Q: What does DFT-r2SCAN give for Fe6TeO12 [R-3]?
A: The largest atom-resolved magnetic moment is 3.64 Bohr magnetons, the saturation magnetisation μ_0M_s is 0.00 T and the lowest energy among non-FM spin configurations, referenced to FM is -274.2 meV per magnetic atom.

Task: estimate the DFT-PBEsol result for Ti₉Mn₉Al₂ [P4₂/m].
Answer: modulus of rigidity (G) 66 GPa and Young modulus 177 GPa